Computed values

With PBEsol, we obtain for Hf2CN (Pmma) an electronic density of states near the Fermi level (within about 0.2 eV) of 0.360 states/eV per atom. Calculations on tetragonal Ti<sub>2</sub>Ru<sub>3</sub>RhAl<sub>2</sub> (I-4m2, no. 119) with r2SCAN+SOC yield a cell volume per atom of 13.8 Å³ per atom. With SevenNet-l3i5 (machine-learned potential), we obtain for rhombohedral In<sub>7</sub>N<sub>2</sub>P<sub>5</sub> (R3m, no. 160) a cell volume per atom of 23.0 Å³ per atom. Calculations on tetragonal Pb<sub>6</sub>CdSe<sub>7</sub> (I4/mmm, no. 139) with r2SCAN yield a calculated lowest direct bandgap of 0.813 eV. With HISS, we obtain for tetragonal BaCuGaSn<sub>2</sub> (I4mm, no. 107) a cell volume per atom of 24.7 Å³ per atom. With PET-OMat-S (machine-learned potential), we obtain for rhombohedral CaZnBr<sub>2</sub> (R-3m, no. 166) a C<sub>44</sub> of 0.32 GPa, a Poisson's ratio ν<sub>H</sub> in the Hill approximation of 0.270, a polycrystalline longitudinal elastic wave velocity v<sub>l</sub> of 1.696 km s⁻¹, an aggregate shear-wave velocity V<sub>S</sub> of 0.952 km s⁻¹ and a Debye characteristic temperature from elastic data of 91.88 K. With PBEsol, we obtain for orthorhombic Y<sub>3</sub>C (Immm, no. 71) a lattice constant a of 3.547 angstrom, a unit-cell parameter b of 4.963 angstrom, a lattice parameter c of 11.20 angstrom, a ρ<sub>calc</sub> of 4.695 g/cc and a ⟨d<sub>NN</sub>⟩ of 2.452 angstrom. Calculations on monoclinic WP<sub>2</sub> (ε_[100] = +3%, uniaxial) with r2SCAN yield an electronic density of states near the Fermi level (within about 0.2 eV) of 0.292 states/eV per atom, a strain energy of 14.99 meV/atom and a σ (uniaxial, tension positive) of 10.51 GPa. In experiments on GeS2 (amorphous), the optical gap is 3.15 eV. With r2SCAN50+SOC, we obtain for GeS2 (P41212) a calculated energy gap of 5.59 eV. With r2SCAN, we obtain for tetragonal Y<sub>2</sub>TiInN (P4/mmm, no. 123) (same cell size and shape as Y<sub>2</sub>HfInN) an electronic density of states near the Fermi level (within about 0.2 eV) of 0.411 states/eV per atom, a spin polarization near the Fermi level of 29.29 %, a maximum local spin moment of 1.064 Bohr magnetons, an intraband plasma frequency ω<sub>p</sub> (isotropic average) of 2.085 eV, an in-plane Drude plasma frequency of 1.893 eV and an unscreened plasma frequency along c of 2.424 eV. Calculations on orthorhombic Ca<sub>2</sub>CuO<sub>3</sub> (Immm, no. 71) (+2% biaxial strain in (100), no Poisson relaxation) with CHGNet 0.3.0 (machine-learned potential) yield a strain energy of 8.561 meV/atom and an average in-plane stress (tensile positive) of 5.163 GPa. Calculations on L12 Pt3Sn (Pm-3m) (+0.5% biaxial strain in the (111) plane) with HISS+SOC (remark: without LO-TO splitting) yield a highest optical phonon frequency at Γ of 179 cm-1.